At the r²SCAN+rVV10 level, a free-standing (001) slab of polar orthorhombic (Pca21) Hf0.5Zr0.5O2 with 8 cation layers (in-plane cell relaxed, areas from the as-cut cell, no adsorbates, polar axis along [001], Hf and Zr on alternating planes, faces identified by the as-cut polarization) (remark: not checked against measurements; the film left that phase as it relaxed, and what it became depends on the search) shows a surface excess energy per unit area relative to the parent crystal, averaged over both sides of 1.371 J/m², an energy with respect to the bulk monoclinic (P21/c) phase of 322.1 meV per cation and a vacuum level difference between the polar faces (positive minus negative) of 0.01 eV. At the r²SCAN+rVV10 level, a free-standing (101) film of 8 cation layers cut from polar orthorhombic (Pca21) HfO2 (polar axis c, with 3 × (O replaced by NH) on each face per 36 Å² cell) (remark: not checked against measurements; includes the effect of the field from its faces' net charge; it may have no barrier to the lower form; only metastable) shows a surface excess energy per unit area, averaged over the top and bottom surfaces and referenced to the crystal and free NH3 and H2O at 0 K of 3.592 J/m², an energy with respect to the bulk monoclinic (P21/c) phase and isolated NH3 and H2O molecules at 0 K of 1064.8 meV per cation, an E(products) − E(reactants) per O replaced by NH when the bare slab reacts with NH3 and liberates H2O of 0.926 eV and a ΔE above the lowest-energy configuration found for the same film of 18 meV per cation. According to one-shot HSE06 on r²SCAN+rVV10 orbitals and geometries, a free-standing (011) slab of polar orthorhombic (Pca21) ZrO2 with 16 cation layers (c as the polar axis, unpassivated, surface polarity assigned as cleaved) (remark: not checked against measurements; the film left that phase as it relaxed, and what it became depends on the search) has a surface excess energy per unit area relative to the parent crystal, averaged over both sides of 1.306 J/m² and an energy with respect to the bulk monoclinic (P21/c) phase of 255.2 meV per cation.